| crystal | symmetry | observed | functional | remark | result |
|---|---|---|---|---|---|
| mu-Fe$_7$W$_6$ | - | - | r²SCAN | - | max. atomic moment 2.63 Bohr magnetons; saturation magnetization 0.00 T; absolute spin polarisation at the Fermi level 0.00 %; energy of the lowest non-ferromagnetic order relative to the ferromagnetic state -10 meV per magnetic atom |
| tetragonal MoO$_4$Sr | - | density = 4.662 g/cm³ (298 K) | vdW-DF-cx | - | crystallographic density D$_x$ 4.73 g/cc; formation energy with respect to competing phases -223 meV atom⁻¹ |
| Al$_2$MgN$_4$Si (100) | Pmn2$_1$ | - | DD-RSH-CAM, as a correction to r2SCAN | from the mean of two faces 0.8 eV apart | ionization energy (IE) calculated with the DD-RSH-CAM hybrid functional 7.27 eV; electron affinity χ calculated with DD-RSH-CAM 0.68 eV |
| Co$_3$Ge$_4$ (cobalt germanide) | C2/m | - | r²SCAN | - | formation energy per atom -0.02 eV atom⁻¹ |